First-principles data

PBEsol predicts that O4Rb3Re (Imm2) (with the lattice vectors of Cs3ReO4) has a hole mass (harmonic mean over directions) of 3.110 m_e. SCAN predicts that HgSSeZn (P63mc) has a volume of 24.1 Å³/atom. LAK predicts that Br6GaY (Fm-3m) has a computed smallest direct gap of 1.564 eV. PBEsol gives FeInRh2 (Pm-3m) a formation energy of -0.19 eV/atom. r2SCAN gives Hf4MnFe3 (P4/mmm) a formation energy of -0.09 eV/atom. HSE06 gives orthorhombic molybdenum monoboride (+0.5% isotropic strain within the (100) plane) a computed band gap of 0.00 eV. As measured, unstrained MoB (β, Cmcm) has a band gap of 0 eV (metallic, no gap). LDA predicts that Ag2BaO2 (I41/amd) (remark: doubtful: it includes the strain energy of another functional's geometry) has a formation energy of -1.28 eV/atom. PBEsol gives Ir3SrZn2 (P6/mmm) (remark: without LO-TO splitting) a highest zone-center phonon of 279 cm-1.